Simulation summary

When the etch step (*O)3SiF + H2O(g) → (*O)2SiF(OH) + *OH (H2O breaking the Si-O back bond) on a-SiO2 with a free-OH surface coverage of 1.4 groups/nm² (Si site, starting coordination 1 F (1.58 Å) + 3 O (1.63, 1.63, 1.65 Å), rupture of the 1.65 Å bond, lateral cell area 1.45 nm²) is calculated with RPBE//r²SCAN+rVV10 (remark: r2SCAN+rVV10 missed its lab check on barriers; a higher saddle may lie on the way; one patch of a glass that a learned potential made; one site of one small amorphous model; the barrier may be largely the molecule's release from another site; the surface is metastable, as it has a lower form), the ΔE‡ relative to the adsorbed reactants is 1.57 eV, the E_TS (relative to separated reactants) is 1.28 eV and the backward barrier is 2.48 eV.